DFT results

PBEsol predicts that Al substituting for Co (next to 6 Co, 1 Ga and 6 Ge) in Co4GaGe3 [R3] (1 in 16) has a unit-cell edge length a of 6.463 Å, a c-axis length of 8.037 Å, an average distance from the dopant site to its 13 nearest neighbors of 2.653 Å and a relative change in mean atomic volume of 1.571 %.